Calculated properties

When monoclinic CoGe₂Ni₇Si₂ (No. 6) (+2% biaxial strain in the (010) plane, other dimensions held) is calculated with DFT (r2SCAN), the DOS near E_F (about ±0.4 eV) is 0.446 states/eV per atom, the elastic strain energy is 10.60 meV/atom and the mean in-plane stress (negative in compression) is 7.310 GPa. When tetragonal Hg₃Mg₂Se₅ (No. 119) is calculated with revM06, the calculated smallest direct gap is 2.551 eV and the median photon energy hν for optical transitions is 6.939 eV.